Calculated properties

compound & symmetry & theory & formation energy [eV per atom] \\
\hline
ZrInTe & I4/mmm, No. 139 & MACE-MPA-0 (machine-learned potential) & -0.54 \\